Simulation summary

ordered W₀.₅Mo₀.₅O₃ (space group Cmm2) was studied in PET-OMAD-S (machine-learned potential), where its V/N equals 14.0 A^3/atom. Within DFT-PBE, Si₄Ge₃C (space group P-43m) is found to have a V/N of 18.4 A^3/atom.